Simulation summary

We ran PBEsol on HSE06 geometries on the H–vacancy complex (H_i–V_Ga) in wurtzite gallium nitride [P6_3mc, hexagonal] (charge -1, spin 1/2, about C1 symmetry, nucleus: Ga with 4 N at 1.94 to 1.95 Å, 4.74 Å from the atom with the most spin) (remark: rough, as it's sensitive to the k-mesh; the isotropic part lacks core polarization) and found that its isotropic hyperfine parameter a(⁶⁹Ga) is 5.77 MHz and its ⁶⁹Ga anisotropic hyperfine parameter b (A∥ = a + 2b) is 1.67 MHz. We ran DFT-HSE06 on the F interstitial (F_i) in monoclinic InGaZnO4 (IGZO) [P2/m, monoclinic] (Ga and Zn ordered in rows, charge +2, spin 3/2, about Cs symmetry, nucleus: Ga with 5 O at 1.89 to 2.10 Å, 1.9 Å from the atom with the most spin) (remark: the isotropic part lacks core polarization) and found that its isotropic hyperfine parameter a(⁶⁹Ga) is -35.1 MHz and its ⁶⁹Ga anisotropic hyperfine parameter b (A∥ = a + 2b) is -0.94 MHz. When Fe incorporated on the Ga sublattice (Fe_Ga) in monoclinic gallium oxide (charge 0, spin 5/2, on the Ga site with 6 O at a mean 2.00 Å, about Cs symmetry, nucleus: Ga with 6 O at 1.94 to 2.07 Å, 3.05 Å from the atom with the most spin, mean of 2 alike) is calculated with PBEsol on HSE06 geometries (remark: the isotropic part lacks core polarization), the isotropic hyperfine parameter a(⁶⁹Ga) is 7.08 MHz and the ⁶⁹Ga anisotropic hyperfine parameter b (A∥ = a + 2b) is 0.76 MHz. When a gallium–arsenic divacancy (V_Ga–V_As) in zinc blende gallium arsenide (charge -1, spin 1/2, about Cs symmetry, nucleus: Ga with 3 As at 2.47 Å, with the most spin) is calculated with DFT-HSE06 (remark: this charge is never the stable one; the isotropic part lacks core polarization), the isotropic hyperfine parameter a(⁶⁹Ga) is 1133 MHz and the ⁶⁹Ga anisotropic hyperfine parameter b (A∥ = a + 2b) is 75.8 MHz.